Calculated properties

Ti(NH3)I2* fragmentation step giving TiI2* + NH3* on a TiN(100) slab with an N/Ti mixed termination by r2SCAN+rVV10//rev-vdW-DF2 (remark: the same calculation in rev-vdW-DF2 missed its lab check; the top lies below the separated reactants or products) => activation energy from the adsorbed reactant 0.06 eV
low-density amorphous structure of InGaZnO₄ at 4.75 grams per cubic centimetre, O atom (bonded to 1 In and 2 Ga; 3.90 Å from the defect) at interstitial H (charge -1; as H on metal; nearest metals In at 1.7 Å, Zn at 2.8 Å, Ga at 3.6 Å and Ga at 3.8 Å) by r2SCAN (remark: such values missed their lab check; a learned potential made the glass; usually not the lowest form at this charge) => ¹⁷O quadrupole coupling C_Q (eQV_zz/h) 5.46 MHz, asymmetry parameter η of the electric field gradient tensor 0.33
β-Si₃N₄(0001) with 6.0 NH₂/nm² and 6.0 NH/nm², band of the rock of NH2 bonded to Si (2 modes per cell) at the reacting site before the step N-H* + SiMe3Cl → N-SiMe2Cl* + CH4, slab model with a cell area of 1.5 nm² by PBEsol (remark: not checked against measurements; less sure, as it couples to atoms that were held) => integrated IR absorption intensity per cell, polarised along the surface normal 3.0 km/mol
Al(dmap)(CH3) adsorbed on Ni(111), dmap: 1-dimethylamino-2-propoxide by rev-vdW-DF2 => nearest-neighbour Al_ads–Ni_surf distance 2.41 Å, nearest-neighbour O_ads–Ni_surf distance 2.05 Å, d(Al–C) in the adsorbate 1.99 Å, length of the longest C-C bond within the adsorbed species 1.53 Å, d(Al–O) in the adsorbate 1.83 Å, d(C–O) in the adsorbate 1.43 Å
diamond cubic Si (Fd-3m), Al on Si's site next to interstitial Ni, charge 0, spin 1/2, about Cs symmetry, nucleus: Si with 4 Si at 2.34 to 2.45 Å and 1 Ni at 2.38 Å, 2.38 Å from the atom with the most spin, mean of 2 alike by HSE06 (remark: the isotropic part lacks core polarization) => ²⁹Si isotropic hf coupling (Axx + Ayy + Azz)/3 15.2 MHz, axial spin-dipolar term b of the ²⁹Si A-tensor (A∥ = a_iso + 2b) 1.49 MHz
bare Mo(110) slab, C atom (in C5H13O2Si; bonded to 2 H and 2 C) of reacted Si(nPr)(OMe)3 (split into C5H13O2Si (on Mo) and CH3O (on Mo)), at a coverage of 0.65/nm² by PBEsol ΔSCF on r2SCAN+rVV10 geometries (remark: its lab check passed, but had no case like this; other products may be lower) => BE(C 1s) relative to the Fermi edge with single-line experimental calibration 285.03 eV
the gas-phase dissociative electron attachment e⁻ + BBr2(SH) → BBr2 + SH⁻ by ωB97M-V//ωB97X-D3(BJ) (remark: not checked against measurements) => thermochemical threshold at 0 K 2.26 eV
the reaction CCC* → C2* + C* on Al-terminated γ-TiAl(110) by optB88-vdW//rev-vdW-DF2 (remark: not checked against measurements) => ΔE_rxn (species adsorbed separately) 0.29 eV
Ca-Pt compound Ca₅Pt₃ (I4/mcm), r2SCAN-relaxed structure by PBEsol => average carrier speed at the Fermi level 4.62 ×10⁵ m/s
*CH₃CHC(O)CHCHCHCH + *O → *CH₃CHC(O)CHCHCHC + *OH on Rh(111) by r2SCAN+rVV10//rev-vdW-DF2 (remark: not checked against measurements; the slab's lower magnetic state isn't used) => ΔE_rxn (species adsorbed separately) 0.14 eV
the transition state of the gas-phase silylation RhCl(PF3)2 + Si2H6 → Rh(SiH3)(PF3)2 + SiH3Cl, singlet path, step 1 of 2 by ωB97X-D3(BJ) => imaginary frequency ν‡ (absolute value) 159 cm⁻¹, Rh···Si separation in the additional bonding contact between the reactants 2.42 Å, Mayer bond index of the additional Rh–Si bond joining the two reactants 0.50, Rh···H separation in the additional bonding contact between the reactants 1.93 Å, Mayer bond index of the additional Rh–H bond joining the two reactants 0.25, Hirshfeld group charge Q of the atoms originating from the first reactant -0.01 e
α-quartz GeO2 (P3121), interstitial Si by r2SCAN with HSE06 band edges (remark: a lower state may be missing; an unsure finite-size correction; a charge may not be stable; the host's gap may be too narrow; the carriers probably lie mostly on the host's atoms; the guest may have taken a host atom's site) => trap level Et − Ev (4+/3+) 1.47 eV, trap depth Ec − Et (4+/3+) 4.02 eV, trap level Et − Ev (3+/2+) 1.66 eV, trap depth Ec − Et (3+/2+) 3.82 eV
non-crystalline In–Ga–Zn oxide with [In]:[Ga]:[Zn] = 1:4:1, Ga atom (neighbours O at 1.86, 1.86, 1.93, 1.95 and 1.98 Å; nearest metal In at 2.99 Å; 2.12 Å from the defect) at an O vacancy (charge +1; the missing O was bonded to 1 In and 3 Ga; nearest metals Ga at 1.8 Å, Ga at 2.1 Å, Ga at 2.5 Å, In at 2.5 Å and Ga at 3.2 Å) by HSE06 on r2SCAN geometries (remark: a learned potential made the glass; this form is never the stable one in HSE06) => atomic s spin population ρs in the PAW sphere 0.000 electrons, p-orbital spin population in the atom's PAW sphere 0.002 electrons, spin-up minus spin-down d occupation in the atom's PAW sphere 0.003 electrons
clean (2×2)-reconstructed GaN(0001) with gallium adatoms, neutral Ca atom on Ga's site, 1.05 nm² simulation cell by r2SCAN+rVV10 (remark: this method missed its lab check; includes a rearrangement of the surface; the dopant has lost some of that site's bonds; the polar slab has an unscreened field) => segregation energy from the fifth atomic layer to an adatom's place (negative if favourable) -0.26 eV
reaction Cu(P(CH3)3)(acac)* + O* → Cu(CH3C(O)CHC(CH2)O)(P(CH3)3)* + OH* on Cu(111), acac: acetylacetonate by harmonic transition-state theory on r2SCAN+rVV10//rev-vdW-DF2 (remark: the same calculation in rev-vdW-DF2 missed its lab check on barriers) => common logarithm of the rate constant of the forward reaction in s⁻¹ per site, at 200 °C and unit coverages 8.9, common logarithm of the rate constant of the forward reaction in s⁻¹ per site, at 300 °C and unit coverages 9.5, common logarithm of the rate constant of the forward reaction in s⁻¹ per site, at 400 °C and unit coverages 9.9, log10 of the backward rate constant in site⁻¹ s⁻¹ at 300 °C and unit coverages 5.9
RuO₄ adsorbed on a bare InP(110) slab, coverage 0.68 per nm², reacted: split into RuO3 (on In and P) and O (on In and P), 1 Ru-O bond opened by rev-vdW-DF2//r2SCAN+rVV10 (remark: the same calculation in r2SCAN+rVV10 missed its lab check; other products may be lower) => reactive adsorption energy relative to the gas-phase molecule (negative = exothermic) -3.61 eV
amorphous sp²-bonded BN, reaction B-N + NH3 → B-NH2 + H-N of one molecule with one B-N bond, lowest found in a search over such bonds by rev-vdW-DF2 on r2SCAN+rVV10 geometries (remark: barely checked against measurements; the glass is a bond-switching model; probably about 0.2 eV too low, to judge by coupled cluster on molecules) => saddle-point energy (isolated molecule + pristine glass taken as zero) -1.25 eV
amorphous TiO₂ with 4.1 OH/nm², reaction Ru(tmm)(CO)3 → Ru(tmm)(CO)2* + CO (Ru(tmm)(CO)3 = tricarbonyl(trimethylenemethane)ruthenium) at a full inhibitor layer of butylphosphonic acid (bound by BuPO3H2 + OH* → PC4H10O3* + H2O; 3.4 per nm²), 1.46 nm² periodic slab model by optB88-vdW//r2SCAN+rVV10 (remark: not checked against measurements; one patch of a glass that a learned potential made) => transition-state energy relative to the separated reactants 1.40 eV, activation barrier from the adsorbed state 2.35 eV, transition-state energy difference between the inhibited and uninhibited surfaces (inhibited − uninhibited, each at its best site) 0.68 eV, E(adsorbed products) − E(separated reactants) 0.87 eV, E(separated products) − E(separated reactants) 1.08 eV
zinc-blende SiGe, Geᵢ center, an ordered alloy, charge +1, spin 1/2, about Cs symmetry, nucleus: Si with 2 Si at 2.44 Å and 4 Ge at 2.47 to 2.62 Å, part of the defect and with the most spin by r2SCAN on HSE06 geometries (remark: this charge is never the stable one; the isotropic part lacks core polarization) => ²⁹Si isotropic hf coupling (Axx + Ayy + Azz)/3 -124 MHz, axial spin-dipolar term b of the ²⁹Si A-tensor (A∥ = a_iso + 2b) -36.5 MHz
Ru on S's site in free-standing monolayer 2H-WS2 by dielectric-dependent range-separated hybrid r2SCAN => stable charge state at midgap Fermi level 0.00 e, maximum stable charge state 1 e, minimum stable defect charge q_min -1 e
GaAs (F-43m) at a substitutional C doping level of 6.9×10²⁰ cm⁻³ (Ga-site dopant fraction x = 3.12%), ordered neutral dopants, r2SCAN lattice parameters of the pristine host, site symmetry -43m by r2SCAN (remark: not checked against measurements) => mean nearest-neighbour distance of carbon 2.158 Å, C off-center displacement 0.00 Å, mean radius R1 of the replaced atom's first coordination shell in the dopant-free host 2.454 Å
(Sc,Ta)-codoped HfO₂ in the non-polar Pbcn phase, with Sc on 6.25% and Ta on 6.25% of cation sites, stress-free, Hf₂₈Sc₂Ta₂O₆₄ SQS supercell, one configuration by r2SCAN (remark: not checked against measurements) => shortest cell edge in the pseudocubic setting 4.890 Å, intermediate pseudocubic lattice parameter 5.213 Å, longest pseudocubic lattice constant 5.734 Å
gaseous SiMe2(OMe), name: methoxodimethylsilicon by ωB97X-D3(BJ) => ZPVE 3.165 eV
dissociation of adsorbed Al(N(CH₃)₂)(Me-amd) into Al(N(CH₃)₂)* and Me-amd* on Al/Ir-terminated IrAl(110), Me-amd: N,N'-dimethylacetamidinate by harmonic transition-state theory on RPBE//rev-vdW-DF2 (remark: DFT didn't follow the whole path) => 200 °C forward rate constant, log10(k/s⁻¹) 0.6, 300 °C forward rate constant, log10(k/s⁻¹) 2.6, 400 °C forward rate constant, log10(k/s⁻¹) 4.0, log10 of the backward rate constant in site⁻¹ s⁻¹ at 300 °C and unit coverages 6.7